Crystal	Space group	System	Functional	Remark	Result
Cs2U2O7	C2/m, #12	neutral O vacancy (4-fold site), 33-atom simulation cell	r2SCAN	doubtful	net spin moment of the cell 2 μB
In3Ga2Te5	C2/m	(100) surface, 10.9 Å film	EV93	-	work function 3.92 eV
SrGe2I5Br	Cm, #8	-	HLE16	-	electron effective mass 0.84 m_e
TiAl2Cl8	C2/c, #15	neutral antisite Al on the Ti sublattice, 44-atom simulation cell	HLE16	-	net spin moment of the cell 7 μB; largest spin moment on one atom 1.839 μB
HfSn3S6Se2	Pm, #6	neutral Sn vacancy (next to 6 S), 24-atom simulation cell	rev-vdW-DF2	-	calculated widest gap near the Fermi level 0.468 eV; calculated gap between filled and empty levels 0.468 eV
Zr3RuRh2	P4/mmm, #123	Mn dopant on a Ru site, 1 in every 4 substituted	PET-OMat-S (machine-learned potential)	-	substitution energy 0.76 eV
FeCo3Pd2	P-3m1, #164	(10-10) slab, 9.1 Å thin film	EAM (force field)	-	surface energy 1.81 J/m2
TaRh2Al	I4/mmm	-	r2SCAN	-	lattice constant a 4.056 Å; lattice constant c 7.177 Å; density 11.64 g/cm³; mean distance to the nearest neighbour 2.708 Å; shortest distance between two atoms 2.708 Å
Ta5Mo	P4/mmm	(110) surface, 4.6 Å film	r2SCAN+SOC	-	density of states within about 0.2 eV of the Fermi level 1.342 states/eV per atom
Fe5Pt4Pd	P4/mmm	(101) surface, 10.6 Å film	HSE06	-	calculated band gap 0.00 eV
ordered Ga0.5Al2.5N2P	Cm, #8	neutral antisite Al on the P sublattice (site 2 of 2), 24-atom cell, μ_i = μ_i(pure element)	LDA	doubtful: it includes the strain energy of another functional's geometry	formation energy 3.73 eV
Sb2SSeI2	Pm	sheet, 1 layer	HISS+SOC	-	electron effective mass 0.36 m_e
V4SbSe8	F-43m, #216	(001) slab, 15.3 Å thin film	r2SCAN	-	work function 5.18 eV
TaW3S4Se4	Imm2, #44	neutral W vacancy (next to 4 S and 2 Se), 24-atom cell, μ_i = μ_i(pure element)	r2SCAN+D3(BJ)	-	formation energy 4.49 eV
ordered Pd3Te0.25Se0.25S0.5	Imm2, #44	-	HSE06	-	density of states within about 0.4 eV of the Fermi level 0.290 states/eV per atom
Ti4VGe3	I4/mcm, #140	-	HSE06	-	calculated band gap 0.00 eV
In3SnBi	P21/m, #11	-	PBEsol	-	volume 27.1 Å³/atom
alpha-MoB2	P6/mmm	Zn substituting for Mo, 1 in 8	v2-sregTM	-	density of states within about 0.4 eV of the Fermi level 0.441 states/eV per atom
L12 CrPt3	-	Ga dopant on a Pt site, 1 in every 24 substituted	r2SCAN	-	lattice constant a 3.893 Å; mean distance from the doped site to its 12 nearest neighbours 2.731 Å; change in volume per atom -0.051 %
W5Mo	P4/mmm, #123	(101) slab, 12.0 Å thin film	r2SCAN+SOC	-	work function 4.11 eV
BiRu2AlO6	R3, #146	-	r2SCAN	-	lattice constant a 5.218 Å; lattice constant c 14.43 Å
ordered K2Na0.5Li0.5P	C2/m, #12	-	LDA	doubtful: it includes the strain energy of another functional's geometry	formation energy -0.41 eV/atom
Ti4Ag2Al9Fe	Cm	close pair	rMS-RPBEl	-	density of states within about 0.4 eV of the Fermi level 0.487 states/eV per atom; spin polarisation near the Fermi level -4.60 %; net spin moment of the cell 4.171 μB; largest spin moment on one atom 2.466 μB
ordered W0.25Mo0.75Se1.25Te0.75	Pm, #6	neutral Mo vacancy (site 2 of 3), 24-atom cell, μ_i = μ_i(pure element)	rVV10	-	formation energy 3.21 eV